formula, system, theory, remark, "molecular E_ads, negative for exothermic adsorption [eV]"
amorphous Al2O3 with 7.2 OH per nm², "bis(ethylcyclopentadienyl)ruthenium adsorbed on a full inhibitor layer of acetic acid (bound by AcOH + OH* → C2H3O2* + H2O; 5.4 per nm²), less one molecule per cell,, 1.11 nm² cell", rev-vdW-DF2//r²SCAN+rVV10, not checked against measurements; includes a rearrangement of the surface; one patch of a glass that a learned potential made; the reference layer relaxed to a lower form; the slab has a lower form, -0.80
a-Si3N4 with 4.3 NH2/nm² and 4.3 NH/nm², "H2O adsorbed on a full inhibitor layer of CF3COOH (bound by CF3COOH + NH2* → C2O2F3* + NH3; 3.4 per nm²), 1.16 nm² cell", ωB97M-V//r²SCAN+rVV10, r2SCAN+rVV10 missed its lab check on layers' densities and losses; one patch of a glass that a learned potential made; the slab has a lower form, -0.59
amorphous HfO2 with 6.7 OH/nm², "trimethylamine adsorbed, 1.19 nm² cell", r²SCAN+rVV10, not checked against measurements; one patch of a glass that a learned potential made, -1.22
pristine (100) surface of TiN, "HCOOH adsorbed, 1.16 nm² cell", optB88-vdW//r²SCAN+rVV10, not checked against measurements, -1.07